Formula & Space group & Case & Method & Remark & Maximum host-atom displacement Δr$_{max}$ [Å] \\
\hline
Sr$_3$Mg$_3$N$_4$ & P2/m, monoclinic & neutral interstitial H atom, supercell of 30 atoms & GGA-PBE & - & 1.083 \\
defect chalcopyrite zinc indium selenide & - & neutral native Se interstitial, supercell of 35 atoms & GGA-PBEsol & - & 0.889 \\
dipotassium pentafluoroaluminate (K$_2$AlF$_5$) & P4/mmm, tetragonal & neutral native K interstitial, supercell of 32 atoms & GGA-PBEsol & - & 0.400 \\
Y$_2$GeSiO$_7$ & Cm, monoclinic & neutral O vacancy (site 4 of 5), supercell of 33 atoms & GGA-PBEsol & - & 0.286 \\
Hf$_5$CN$_4$ & R$\bar{3}$m, rhombohedral & neutral interstitial B atom, supercell of 30 atoms & GGA-PBE & - & 1.476 \\
dhcp Al & P63/mmc & neutral N interstitial, 48-atom cell & r²SCAN & - & 0.142 \\
ordered Sc$_{0.5}$In$_{0.5}$N & P3m1, trigonal & neutral native N interstitial, supercell of 36 atoms & GGA-PBEsol & - & 0.469 \\
BaCd$_2$Sb$_2$ & P$\bar{3}$m1, trigonal & neutral interstitial H atom, supercell of 30 atoms & GGA-PBEsol & - & 0.242 \\
Mg2CdZn2O5 & Cm & neutral H interstitial, 30-atom cell & r²SCAN & - & 0.417 \\
beta-niobium subnitride & P$\bar{3}$1m, trigonal & neutral interstitial O atom, supercell of 27 atoms & GGA-PBEsol & - & 0.062 \\
MgBe$_4$Au$_3$ & R3, rhombohedral & neutral Au vacancy, supercell of 32 atoms & GGA-PBE & doubtful: a reported test of magnetic order or of stability may not show what is said of it & 1.185 \\
MgZnSi$_2$N$_4$ & P2$_1$, monoclinic & neutral N vacancy (site 1 of 4), supercell of 32 atoms & GGA-PBE & - & 0.145 \\